crystal & space group & system & theory & remark & result \\
\hline
adsorption structure of CF₃ on bare, non-hydroxylated α-Al₂O₃(0001) & - & molecular adsorption, coverage 0.73 nm⁻² & r²SCAN+rVV10 & - & total Bader charge summed over the adsorbate atoms, net of nuclear charge -0.02 e; adsorbate-induced shift of the vacuum level -0.38 eV; magnitude of the net Hirshfeld spin moment on the adsorbate 0.99 Bohr magnetons \\
bare rutile TiO2(110) & - & ordered monolayer of the thiol C18H38S (R-SH → RS* + H*, R = octadecyl, H* on a surface anion), Γ = 2.61 molecules nm⁻², 1/cell & rev-vdW-DF2 & sensitive to the slab's thickness & number of gauche dihedrals in the tail chains 0 per cell; ⟨N_bonds⟩ (molecule–surface) 1 per molecule; distance from the adsorbed molecule's S to the surface Ti it is bonded to 2.41 Å \\
unsupported (100) nanosheet comprising 6 cationic layers of m-Hf₀.₅Zr₀.₅O₂ (P21/c) & - & alternate-plane Hf/Zr ordering, ε_biaxial = +1.5%, bare surfaces & r²SCAN+rVV10 & not checked against measurements & effective CN in cation plane 1, numbered from the surface inward and averaged over both faces 5.1; effective CN in cation plane 2, numbered from the surface inward and averaged over both faces 6.6; effective CN in cation plane 3, numbered from the surface inward and averaged over both faces 6.7 \\
amorphous Si3N4 with 4.3 NH2 and 4.3 NH per nm² & - & inhibitor layer of pinacolborane (bound by HBpin + H* → BC6H12O2* + H2), 1.16 nm² cell & HSE06-D3(BJ)//r²SCAN+rVV10 & r2SCAN+rVV10 missed its lab check on layers' densities and losses; one patch of a glass that a learned potential made; the slab has a lower form & reaction energy per additional molecule on increasing the coverage from 0 to 0.9 nm⁻² -1.27 eV; reaction energy per additional molecule on increasing the coverage from 0.9 to 1.7 nm⁻² -1.22 eV; reaction energy per additional molecule on increasing the coverage from 1.7 to 2.6 nm⁻² -0.63 eV \\
epitaxial Ti film lattice-matched in plane to single-layer MoS₂ & - & - & r²SCAN+rVV10 & - & pseudomorphic strain of the layer relative to its own hexagonal close-packed (0001) plane (positive when stretched) 8.3 % \\
gaseous ScCl2 & - & name: scandium dichloride & ωB97X-D3(BJ) & - & harmonic normal-mode frequency no. 1 of 4 counted from the lowest 41 cm-1; harmonic normal-mode frequency no. 2 of 4 counted from the lowest 43 cm-1; harmonic normal-mode frequency no. 3 of 4 counted from the lowest 314 cm-1; harmonic normal-mode frequency no. 4 of 4 counted from the lowest 458 cm-1 \\
gas-phase dissociation MgH(OEt) → Mg(OEt) + H & - & - & ωB97M-V//ωB97X-D3(BJ) & not checked against measurements & BDE at 0 K 3.09 eV \\
Cl-doped amorphous In-Ga-O (one Cl_O, In:Ga = 1:1) & - & mean across sites & HSE06 & a learned potential made the glass; not checked against measurements; some of its traps are shallow in r2SCAN, and may ionise in a larger cell & (+/−) level's depth below the conduction band minimum -0.76 eV \\
HfO₂, tetragonal, S.G. P42/nmc, 6.25% of cation sites occupied by Sn & - & -2% biaxial strain relative to the polar phase's (111) plane, lowest-energy orientation for this phase, one Hf₃₀Sn₂O₆₄ SQS cell & r²SCAN+rVV10 & this method missed its lab check; the tetragonal cell is distorted, and is tetragonal only on average & mean static dielectric constant at fixed strain 22.2; out-of-plane static permittivity at fixed strain, fourfold axis about 55° from the film normal 17.1; lowest principal static κ at fixed strain 15.8; ε2^S (static, ε1^S ≤ ε2^S ≤ ε3^S, principal values) 20.4; highest principal static k value at fixed strain 30.4 \\
low-density amorphous InGaZnO₄ (5.24 g/cm³) & - & O atom (bonded to 2 Ga and 1 Zn; 3.77 Å from the defect) at interstitial H (charge -1; as a hydroxyl; nearest metals Ga at 2.4 Å, Zn at 2.5 Å, Ga at 2.6 Å, Zn at 2.6 Å and Zn at 3.0 Å) & HSE06 on r²SCAN geometries & such values missed their lab check; a learned potential made the glass; metals trap two of the electrons, and in HSE06 such forms are almost never as stable as charge +1; includes a lasting rearrangement of the glass & ¹⁷O quadrupolar coupling constant C_Q 5.50 MHz \\
HNMe2 adsorbed on Si(111), with one Cl on each top Si atom & - & molecular adsorption, coverage 0.87 nm⁻² & r²SCAN+rVV10 & not checked against measurements & adsorbate binding energy Eb (more negative = stronger binding) -0.26 eV \\
the aqueous cleavage of the Ge-H bond of Ge(SiH3)3-H (a cluster model of SiGe) by HF & - & 3 further explicit waters, etchant at 1 mol/L, direct path with no adduct & LC-ωPBE-D3(BJ)/SMD//B3LYP-D4 & this method missed its lab check & G(reactant complex) − G(separated reactants) at 25 °C 31.7 kJ mol⁻¹; ΔGTS relative to the free reactants at 25 °C (Ge–F formed, Ge–H broken, H transferred) 151.3 kJ mol⁻¹; G(product complex) − G(separated reactants) at 25 °C 33.5 kJ mol⁻¹ \\
amorphous SiC:H dielectric whose H atomic fraction is 42% (represented by Si₄₀C₄₄H₆₀) & - & reaction Si-CH3 + H2 → Si-H + CH4 of one molecule with one Si-CH3 bond, at one 1.88 Å bond picked as typical, with the attacked Si bonded to 4 C, and the leaving C to 3 H and 1 Si at angles of 109°, 112° and 113° to the bond, at the transition state & r²SCAN+rVV10 & the glass is a bond-switching model; other bonds change too & magnitude of the imaginary frequency with all other glass atoms fixed 1019 cm-1; separation between the Si under attack and the departing C 2.27 Å; Si–H attack distance (target atom to the attacking atom of the molecule) 1.69 Å; interatomic distance between the reacting molecule's attacking H and the migrating H 1.16 Å; separation between the departing carbon and the hydrogen being transferred 1.28 Å \\
bixbyite indium sesquioxide & - & Ga–H complex (Ga_In–Hᵢ), charge +1, C1 symmetry, local vibrational mode: the 2nd highest of 4, a bend or wag of H across its bond to O & r²SCAN & - & deuterium isotopic shift Δν in the harmonic approximation (D substituted for the defect H) -274.7 cm-1; harmonic H/D frequency ratio with the defect's H replaced by D 1.368; harmonic wavenumber shift Δν for ¹⁸O-for-¹⁶O substitution at one oxygen atom 0.98 Å from the defect's hydrogen -1.5 cm-1 \\
bare Mo(110) surface & - & reaction [C2H5O]* + Mo(cht)(CO)3 → [C2H5O]Mo(cht)(CO)2* + CO (Mo(cht)(CO)3 = tricarbonyl(cycloheptatriene)molybdenum) at a full inhibitor layer of ethanol (bound by EtOH → C2H5O* + ½ H2; 5.9 per nm²), slab cell with a surface area of 1.54 nm² & optB88-vdW//r²SCAN+rVV10 & not checked against measurements; from a constrained structure, not a true saddle; the constraint may raise the top & saddle-point energy relative to the isolated reactants 2.04 eV; activation barrier from the adsorbed state 2.79 eV \\
gas-phase dissociative electron attachment e⁻ + ZnCl(OiPr) → Zn(OiPr) + Cl⁻ & - & - & B2GP-PLYP-D3(BJ)//ωB97X-D3(BJ) & not checked against measurements & 0 K thermochemical threshold energy 0.91 eV \\
hydroxylated hexagonal La2O3(0001), with 10.0 OH per nm² & - & C atom (in C4H12HfN2; bonded to 3 H and N; one of 4 alike) of the adsorbed product of the step O-H* + O-Hf(NMe2)3* → (O)2Hf(NMe2)2* + HNMe2 (earlier: Hf(NMe2)4 binds at O-H and loses NMe2 as HNMe2), coverage 0.83 per nm² & r²SCAN ΔSCF on r²SCAN+rVV10 geometries & not checked against measurements; one of several forms of this termination; the surface is metastable, as it has a lower form; the product may have lower forms & C 1s BE shift due to initial-state effects, relative to C with bonds to 3 H and N in Hf(NMe2)4 vapor -0.93 eV \\
the gas-phase dissociation InMe2(NH2) → InMe2 + NH2 & - & - & ωB97M-V//ωB97X-D3(BJ) & not checked against measurements & BDE at 0 K 3.30 eV \\
gas-phase dissociation GeCl2(NEtMe) → GeCl2 + NEtMe & - & - & B2GP-PLYP-D3(BJ)//ωB97X-D3(BJ) & not checked against measurements & BDE at 0 K 1.29 eV \\
the gas-phase reaction Ti(NiPr2)4 → Ti(NHiPr)(NiPr2)3 + propene & - & - & ωB97M(2)//PBE0-D3(BJ) & not checked against measurements & single-step enthalpy barrier at 298 K 285.0 kJ mol⁻¹ \\
reaction MoH2(Cp)* → MoH(Cp)* + H* on Si-terminated Mo3Si(110) & - & - & harmonic transition-state theory on optB88-vdW//rev-vdW-DF2 & the same calculation in rev-vdW-DF2 missed its lab check on barriers & log10 of the forward rate coefficient in s⁻¹ at 200 °C 11.9; log10 of the forward rate coefficient in s⁻¹ at 300 °C 12.1; log10 of the forward rate coefficient in s⁻¹ at 400 °C 12.2; 300 °C reverse rate constant per site at unit coverages, log10(k/s⁻¹) 12.2 \\
gas-phase reaction Zr(N(CH3)2)4 → Zr(N(CH3)2)3(CH3N) + CH3 & - & - & optB88-vdW//PBE0-D3(BJ) & not checked against measurements & 298 K enthalpy of reaction 317.3 kJ mol⁻¹ \\
a-Ga₂O₃ & - & O atom (bonded to 3 Ga; 2.90 Å from the defect) at an O vacancy holding one H (charge +1; as H on metal; the missing O was bonded to 3 Ga; nearest metals Ga at 1.7 Å, Ga at 1.9 Å, Ga at 2.1 Å, Ga at 3.3 Å and Ga at 3.4 Å) & LAK on r²SCAN geometries & such values missed their lab check; a learned potential made the glass & ¹⁷O quadrupolar coupling constant C_Q 5.59 MHz \\
Al vacancy on the Al-terminated (101) surface of Os₂Al₃-type Ru₂Al₃ & - & ideal bulk truncation, energetically most favorable termination & PBEsol & the same calculation in r2SCAN missed its lab check on pure metals' adatoms; this ideal face wouldn't be stable in equilibrium; uses lower magnetic states in which it wasn't relaxed & Em (∥ [010]) 1.09 eV; activation energy Q for [010] diffusion, formation plus migration, at exact stoichiometry and 300 °C 2.11 eV; migration energy barrier transverse to [010] 1.74 eV; E_f + Em, diffusion ⊥ [010], stoichiometric, 300 °C 2.76 eV \\
the gas-phase reaction MgCl(hmds) → MgCl + hmds & - & hmds: bis(trimethylsilyl)amido & ωB97M-V//PBE0-D3(BJ) & not checked against measurements & bond-breaking enthalpy at 298 K 400.7 kJ mol⁻¹; reaction free energy at 298 K and 1 bar 351 kJ mol⁻¹; reaction free energy at 500 K and 1 bar 316 kJ mol⁻¹; reaction free energy at 700 K and 1 bar 281 kJ mol⁻¹ \\
gas-phase dissociative electron attachment e⁻ + AsH(tBu) → As(tBu)⁻ + H & - & - & CCSD(T)//ωB97X-D3(BJ) & not checked against measurements & 0 K thermochemical threshold energy 1.96 eV \\
bare W(110) & - & reaction HfCp(NMe2)3 → C11H22HfN3* + H* (by C-H scission; HfCp(NMe2)3 = (cyclopentadienyl)tris(dimethylamido)hafnium) at a full inhibitor layer of 1,3-dimethylimidazol-2-ylidene (bound by IMe → C5H7N2* + ½ H2; 3.4 per nm²), 1.48 nm² cell & r²SCAN+rVV10 & an unconfirmed saddle & partial charge of the reacting W atom at the transition state from Bader analysis 0.22 e; partial charge of the reacting C atom at the transition state from Bader analysis 0.18 e; partial charge of the reacting H atom at the transition state from Bader analysis -0.27 e \\
V_O defect in amorphous Ga-Zn oxide, Ga/Zn = 1/2 & - & 156-atom supercell, sample 5 & HISS + transition-state theory with r²SCAN prefactors & a learned potential made the glass; not checked against measurements & Arrhenius activation energy of the defect diffusivity (q = +2, 100–400 °C) 1.74 eV; log10 of the diffusion prefactor in cm²/s (charge +2, 100 to 400 °C) 0.5 \\
the gas-phase reaction ZrCl3(OtBu) → ZrCl3 + OtBu & - & - & a collision-limit estimate on CCSD(T)//PBE0-D3(BJ) & not checked against measurements & log10 of the upper-bound first-order rate constant (s⁻¹) in the high-pressure limit at 200 °C -37.3; log10 of the upper-bound first-order rate constant (s⁻¹) in the high-pressure limit at 300 °C -27.5; log10 of the upper-bound first-order rate constant (s⁻¹) in the high-pressure limit at 400 °C -20.5 \\
CuAl2 & I4/mcm & W on Cu's site & PBEsol on r²SCAN geometries & not checked against measurements & solution energy of W relative to bulk W and bulk Cu 1.78 eV \\
orthorhombic titanium disilicide & No. 70 & one Br atom captured by the Si monovacancy, 5 Ti and 9 Si around the bromine atom & r²SCAN+rVV10 on rescaled r²SCAN geometries & not checked against measurements & interstitial Br–vacancy binding energy without zero-point correction (positive = attractive) 4.91 eV; Br–vacancy binding energy (relative to interstitial Br, positive for attraction, with r2SCAN ZPE correction) 4.91 eV \\
amorphous WO₃ surface bearing 4.1 OH groups per square nanometer, a model of the native oxide on W metal & - & reaction [C5H13O2Si]* + Ru(tmm)(CO)3 → [C5H13O2Si]Ru(tmm)(CO)2* + CO (Ru(tmm)(CO)3 = tricarbonyl(trimethylenemethane)ruthenium) at a full inhibitor layer of trimethoxy(propyl)silane (bound by Si(nPr)(OMe)3 + H* → SiC5H13O2* + CH4O; 2.0 per nm²), 1.46 nm² slab cell, gas phase at 10 Pa & transition-state theory on HSE06-D3(BJ)//r²SCAN+rVV10 & not checked against measurements; an unconfirmed saddle; one patch of a glass that a learned potential made; with estimated vibrations & log10 of the site-normalised net rate (s⁻¹) at 150 °C, parallel reactions not considered -18.7; log10 of the site-normalised net rate (s⁻¹) at 250 °C, parallel reactions not considered -15.3; log10 of the site-normalised net rate (s⁻¹) at 350 °C, parallel reactions not considered -12.9 \\